Calculated properties

## CuTeMoO6, sheet
DFT (PBEsol) results
CBM depth below vacuum: 6.46 eV

## ordered GeS0.5Se1.5 [No. 5]
DFT (PBEsol) results
me*: 0.92 mₑ

## Sc2In3YN6 [No. 8]
DFT (PBE) results
remark: doubtful
orientationally averaged effective hole mass (harmonic average): 0.793 mₑ

## cadmium metastannate [No. 8], biaxially strained by -1% in the (100) plane
DFT (PBE) results
me*: 0.12 mₑ